DFT results

(01-15) Cr3 Mo1 O6 surface (#146)
functional: r2SCAN+U
surface energy: 2.12 J/m²